First-principles data

Ag2Cd3Al in #194 by r2SCAN+rVV10 => density 8.72 g/cm³, energy above competing phases 49 meV/atom, cohesive energy 2.36 eV/atom, states at Fermi level 0.24 per eV per atom
Ir8As8Te3Se5 in #146 by r2SCAN+rVV10 => density 10.94 g/cm³, energy above competing phases 28 meV/atom, cohesive energy 4.96 eV/atom
Lu2ZnSe4 in #62 by r2SCAN+rVV10 => density 6.79 g/cm³, energy above competing phases 25 meV/atom, cohesive energy 4.80 eV/atom
SrSeO4 in #230 by GGA-PBEsol => density 4.14 g/cm³, energy above competing phases 108 meV/atom; vs experiment: SrSeO4 (orthorhombic): density 4.23 g/cm³
CuMnVO4 in #2 by r2SCAN+U => density 3.65 g/cm³
RhTa2F12·2H2O in #2 by r2SCAN+rVV10 => density 4.75 g/cm³, energy above competing phases 56 meV/atom, cohesive energy 4.82 eV/atom
Cs8Mg32Sb3As21 in #99 by r²SCAN => density 3.53 g/cm³, energy above competing phases 7 meV/atom, cohesive energy 2.80 eV/atom
RbBa2HfTaO7 in P4/mmm by r²SCAN => density 7.35 g/cm³, cohesive energy 6.47 eV/atom
SrHfO3 in #62 by r²SCAN => density 7.64 g/cm³, energy above competing phases -49 meV/atom, cohesive energy 6.99 eV/atom; vs experiment: density 7.6 g/cm³ (orthorhombic perovskite)
LaCoSi3 in #107 by r²SCAN => density 5.60 g/cm³, energy above competing phases -5 meV/atom, cohesive energy 5.15 eV/atom, states at Fermi level 0.37 per eV per atom
Cr2SnF8 in #13 by r²SCAN => density 3.99 g/cm³, energy above competing phases 8 meV/atom, cohesive energy 4.48 eV/atom
PbCo6F14 in #148 by r2SCAN+U => density 5.78 g/cm³, energy above competing phases 89 meV/atom
Cs2ZrO3 in Cmcm by r2SCAN+rVV10 => density 4.43 g/cm³, energy above competing phases 106 meV/atom, cohesive energy 5.31 eV/atom; vs experiment: density 5.2 g/cm³ (orthorhombic, theoretical (X-ray) density)
NaAgZnGeO4 in I-4 by r²SCAN => density 5.18 g/cm³, energy above competing phases 14 meV/atom, cohesive energy 4.10 eV/atom
Zr5In4 in #139 by GGA-PBEsol => density 7.80 g/cm³, energy above competing phases 80 meV/atom, states at Fermi level 1.01 per eV per atom
Mg2Sn2P2Te in #166 by r2SCAN+rVV10 => density 4.60 g/cm³, energy above competing phases 139 meV/atom, cohesive energy 3.25 eV/atom